Task: estimate the hybrid DFT (HSE06) result for KCuS (space group Pnma, No. 62).
Answer: theoretical minimum vertical band gap 3.103 eV, modulus of rigidity (Hill average) 6.13 GPa, Hill Young's modulus EH 16.44 GPa, Poisson's ratio (Hill) 0.342, aggregate compressional wave velocity VP 3.219 km s⁻¹ and polycrystalline transverse sound velocity 1.578 km s⁻¹

Q: What does DFT (PBEsol) give for HfIn₆ (space group Fm-3m, No. 225) (remark: without LO-TO splitting)?
A: The top zone-centre optical mode is 164 1/cm.